Calculated properties

At the r²SCAN level, NdO8Rb3V2 (P-3m1) shows an electron density-of-states effective mass of 2.4 m0, a Nc at room temperature of 9.1e+19 cm⁻³, a spacing of the two lowest CBs of 0.00 eV, an effective mass of a hole (m*h) of 4.7 m0, a valence band DOS mass of 12 m0 and an effective DOS Nv (T = 300 K) of 1.1e+21 cm⁻³. At the r2SCAN+rVV10 level, Cs4Se6SiSn (Cm) shows an electron density-of-states effective mass of 1.6 m0, a Nc at room temperature of 5e+19 cm⁻³, a spacing of the two lowest CBs of 0.70 eV, an effective mass of a hole (m*h) of 4.6 m0, a valence band DOS mass of 4.1 m0 and an effective DOS Nv (T = 300 K) of 2.1e+20 cm⁻³. At the r2SCAN+U+rVV10 level, Cl6PbTl2V (P-1) shows an electron density-of-states effective mass of 1.9 m0, a Nc at room temperature of 6.4e+19 cm⁻³, an energy offset of the next same-spin conduction band of 0.00 eV, an effective mass of a hole (m*h) of 11 m0, a valence band DOS mass of 11 m0 and an effective DOS Nv (T = 300 K) of 9.2e+20 cm⁻³. At the r²SCAN level, LiO2Tl (I4_1/amd) shows an electron density-of-states effective mass of 0.33 m0, a Nc at room temperature of 4.8e+18 cm⁻³, a spacing of the two lowest CBs of 2.13 eV, an effective mass of a hole (m*h) of 0.85 m0, a valence band DOS mass of 4.2 m0 and an effective DOS Nv (T = 300 K) of 2.2e+20 cm⁻³. At the r2SCAN+rVV10 level, HfRb2S2Se (Cmcm) shows an electron density-of-states effective mass of 1.4 m0, a Nc at room temperature of 4e+19 cm⁻³, a spacing of the two lowest CBs of 1.00 eV, an effective mass of a hole (m*h) of 0.93 m0, a valence band DOS mass of 1.5 m0 and an effective DOS Nv (T = 300 K) of 4.7e+19 cm⁻³. According to r2SCAN+rVV10, AgKSe (P4/nmm) has an electron density-of-states effective mass of 0.19 m0, a Nc at room temperature of 2.1e+18 cm⁻³, a spacing of the two lowest CBs of 2.06 eV, an effective mass of a hole (m*h) of 0.89 m0, a valence band DOS mass of 3.3 m0 and an effective DOS Nv (T = 300 K) of 1.5e+20 cm⁻³. According to r²SCAN, AgInS5Zn3 (P1) has an electron density-of-states effective mass of 0.19 m0, a Nc at room temperature of 2.1e+18 cm⁻³, a spacing of the two lowest CBs of 0.93 eV, an effective mass of a hole (m*h) of 1.3 m0, a valence band DOS mass of 1.5 m0 and an effective DOS Nv (T = 300 K) of 4.8e+19 cm⁻³. At the r²SCAN level, Cu2GeS3 (copper germanium sulphide) (Fdd2) shows an electron density-of-states effective mass of 0.12 m0, a Nc at room temperature of 1e+18 cm⁻³, a spacing of the two lowest CBs of 0.47 eV, an effective mass of a hole (m*h) of 0.78 m0, a valence band DOS mass of 0.81 m0 and an effective DOS Nv (T = 300 K) of 1.8e+19 cm⁻³. According to r2SCAN+rVV10, Br4Cu2KTl (I222) has an electron density-of-states effective mass of 4.4 m0, a Nc at room temperature of 2.3e+20 cm⁻³, a spacing of the two lowest CBs of 1.12 eV, an effective mass of a hole (m*h) of 2.1 m0, a valence band DOS mass of 2.2 m0 and an effective DOS Nv (T = 300 K) of 8e+19 cm⁻³. According to r2SCAN+rVV10, HoSb2Se6Tl3 (C2/m) has an electron density-of-states effective mass of 0.25 m0, a Nc at room temperature of 3.2e+18 cm⁻³, a spacing of the two lowest CBs of 0.80 eV, an effective mass of a hole (m*h) of 1.0 m0, a valence band DOS mass of 1.2 m0 and an effective DOS Nv (T = 300 K) of 3.3e+19 cm⁻³. According to r2SCAN+rVV10, Cl6KMgY (P-31c) has an electron density-of-states effective mass of 7.1 m0, a Nc at room temperature of 4.8e+20 cm⁻³, a spacing of the two lowest CBs of 0.00 eV, an effective mass of a hole (m*h) of 7.4 m0, a valence band DOS mass of 13 m0 and an effective DOS Nv (T = 300 K) of 1.2e+21 cm⁻³. At the r2SCAN+U+rVV10 level, Br6FeMnRb2 (C2/m) shows an electron density-of-states effective mass of 0.52 m0, a Nc at room temperature of 9.3e+18 cm⁻³, an energy offset of the next same-spin conduction band of 0.82 eV, an energy offset to the CBM of the other spin channel of 1.14 eV, an effective mass of a hole (m*h) of 4.5 m0 and a valence band DOS mass of 4.5 m0. According to r2SCAN+rVV10, ZnGaAlTe2Se2 (C2) has an electron density-of-states effective mass of 0.63 m0, a Nc at room temperature of 1.3e+19 cm⁻³, a spacing of the two lowest CBs of 0.34 eV, an effective mass of a hole (m*h) of 0.43 m0, a valence band DOS mass of 1.3 m0 and an effective DOS Nv (T = 300 K) of 3.6e+19 cm⁻³. At the r2SCAN+rVV10 level, PuRb3S8Y3 (R-3m) shows an electron density-of-states effective mass of 6.6 m0, a Nc at room temperature of 4.2e+20 cm⁻³, an energy offset of the next same-spin conduction band of 0.09 eV, an energy offset to the CBM of the other spin channel of 1.15 eV, an effective mass of a hole (m*h) of 2.1 m0 and a valence band DOS mass of 2.1 m0. At the r2SCAN+U level, TlCoCl3 (Pbca) shows an electron density-of-states effective mass of 22 m0, a Nc at room temperature of 2.6e+21 cm⁻³, an energy offset of the next same-spin conduction band of 0.00 eV, an effective mass of a hole (m*h) of 3.8 m0, a valence band DOS mass of 6.8 m0 and an effective DOS Nv (T = 300 K) of 4.5e+20 cm⁻³. At the r²SCAN level, Cr2Rb3S6Sc (C2/m) shows an electron density-of-states effective mass of 3.7 m0, a Nc at room temperature of 1.8e+20 cm⁻³, an energy offset of the next same-spin conduction band of 0.04 eV, an energy offset to the CBM of the other spin channel of 0.14 eV, an effective mass of a hole (m*h) of 3.2 m0 and a valence band DOS mass of 3.3 m0. According to r2SCAN+rVV10, K2TeS3 (potassium trithiotellurite) (P2_1/c) has an electron density-of-states effective mass of 4.2 m0, a Nc at room temperature of 2.2e+20 cm⁻³, a spacing of the two lowest CBs of 0.00 eV, an effective mass of a hole (m*h) of 14 m0, a valence band DOS mass of 15 m0 and an effective DOS Nv (T = 300 K) of 1.4e+21 cm⁻³. According to r²SCAN, FeGeOSe (P2_12_12_1) has an electron density-of-states effective mass of 1.3 m0, a Nc at room temperature of 3.7e+19 cm⁻³, an energy offset of the next same-spin conduction band of 0.07 eV, an effective mass of a hole (m*h) of 3.1 m0, a valence band DOS mass of 4.4 m0 and an effective DOS Nv (T = 300 K) of 2.3e+20 cm⁻³. At the r2SCAN+rVV10 level, AmBr3K (Cmcm) shows an electron density-of-states effective mass of 0.46 m0, a Nc at room temperature of 7.7e+18 cm⁻³, an energy offset of the next same-spin conduction band of 0.11 eV, an energy offset to the CBM of the other spin channel of 0.61 eV, an effective mass of a hole (m*h) of 4.3 m0 and a valence band DOS mass of 8.4 m0. According to r2SCAN+U, Al2VO(BO3)2 (R32) has an electron density-of-states effective mass of 0.54 m0, a Nc at room temperature of 1e+19 cm⁻³, an energy offset of the next same-spin conduction band of 0.37 eV, an effective mass of a hole (m*h) of 12 m0, a valence band DOS mass of 14 m0 and an effective DOS Nv (T = 300 K) of 1.4e+21 cm⁻³. At the r²SCAN level, LuF3 (lutetium(III) fluoride) (Pm-3m) shows an electron density-of-states effective mass of 0.63 m0, a Nc at room temperature of 1.2e+19 cm⁻³, a spacing of the two lowest CBs of 1.47 eV, an effective mass of a hole (m*h) of 3.3 m0, a valence band DOS mass of 12 m0 and an effective DOS Nv (T = 300 K) of 1.1e+21 cm⁻³. At the r2SCAN+rVV10 level, FrI3Li2 (P-4m2) shows an electron density-of-states effective mass of 0.32 m0, a Nc at room temperature of 4.6e+18 cm⁻³, a spacing of the two lowest CBs of 0.19 eV, an effective mass of a hole (m*h) of 3.9 m0, a valence band DOS mass of 8.5 m0 and an effective DOS Nv (T = 300 K) of 6.2e+20 cm⁻³. At the r2SCAN+rVV10 level, TlBiSe2 (thallium bismuth diselenide) (R-3m) shows an electron density-of-states effective mass of 0.13 m0, a Nc at room temperature of 1.2e+18 cm⁻³, a spacing of the two lowest CBs of 1.28 eV, an effective mass of a hole (m*h) of 0.18 m0, a valence band DOS mass of 0.16 m0 and an effective DOS Nv (T = 300 K) of 1.6e+18 cm⁻³. According to r²SCAN, Ag3PSe4 (P-43n) has an electron density-of-states effective mass of 0.16 m0, a Nc at room temperature of 1.6e+18 cm⁻³, a spacing of the two lowest CBs of 0.36 eV, an effective mass of a hole (m*h) of 0.67 m0, a valence band DOS mass of 1.3 m0 and an effective DOS Nv (T = 300 K) of 3.7e+19 cm⁻³. According to r²SCAN, BaF6Zn2 (P-31m) has an electron density-of-states effective mass of 0.53 m0, a Nc at room temperature of 9.7e+18 cm⁻³, a spacing of the two lowest CBs of 2.73 eV, an effective mass of a hole (m*h) of 12 m0, a valence band DOS mass of 16 m0 and an effective DOS Nv (T = 300 K) of 1.6e+21 cm⁻³. At the r2SCAN+rVV10 level, CuSiF6·4H2O (P21/c) shows an electron density-of-states effective mass of 30 m0, a Nc at room temperature of 4.2e+21 cm⁻³, an energy offset of the next same-spin conduction band of 0.00 eV, an energy offset to the CBM of the other spin channel of 3.15 eV, a valence band DOS mass of 18 m0 and an effective DOS Nv (T = 300 K) of 1.9e+21 cm⁻³. At the r²SCAN level, F5YZn (C2/c) shows an electron density-of-states effective mass of 0.59 m0, a Nc at room temperature of 1.1e+19 cm⁻³, a spacing of the two lowest CBs of 1.75 eV, an effective mass of a hole (m*h) of 1.7 m0, a valence band DOS mass of 5.3 m0 and an effective DOS Nv (T = 300 K) of 3e+20 cm⁻³. At the r²SCAN level, C2InLiO6 (R-3) shows an electron density-of-states effective mass of 1.4 m0, a Nc at room temperature of 4e+19 cm⁻³, a spacing of the two lowest CBs of 1.74 eV, an effective mass of a hole (m*h) of 3.2 m0, a valence band DOS mass of 16 m0 and an effective DOS Nv (T = 300 K) of 1.6e+21 cm⁻³. At the r2SCAN+U level, FeK2NaO3 (Cmme) shows an electron density-of-states effective mass of 0.60 m0, a Nc at room temperature of 1.2e+19 cm⁻³, an energy offset of the next same-spin conduction band of 0.27 eV, an effective mass of a hole (m*h) of 16 m0, a valence band DOS mass of 13 m0 and an effective DOS Nv (T = 300 K) of 1.2e+21 cm⁻³. According to r²SCAN, LiH2PO3 (lithium dihydrogen phosphite) (Pna2_1) has an electron density-of-states effective mass of 10 m0, a Nc at room temperature of 8.2e+20 cm⁻³, a spacing of the two lowest CBs of 0.00 eV, an effective mass of a hole (m*h) of 11 m0, a valence band DOS mass of 17 m0 and an effective DOS Nv (T = 300 K) of 1.7e+21 cm⁻³. According to r2SCAN+U, FMnO4S (C2/c) has an electron density-of-states effective mass of 1.6 m0, a Nc at room temperature of 5.3e+19 cm⁻³, an energy offset of the next same-spin conduction band of 1.84 eV, an effective mass of a hole (m*h) of 2.9 m0, a valence band DOS mass of 3.4 m0 and an effective DOS Nv (T = 300 K) of 1.6e+20 cm⁻³. According to r²SCAN, LiTaCoGa (F-43m) has an electron density-of-states effective mass of 7.0 m0, a Nc at room temperature of 4.7e+20 cm⁻³, a spacing of the two lowest CBs of 0.34 eV, an effective mass of a hole (m*h) of 0.54 m0, a valence band DOS mass of 1.8 m0 and an effective DOS Nv (T = 300 K) of 5.9e+19 cm⁻³.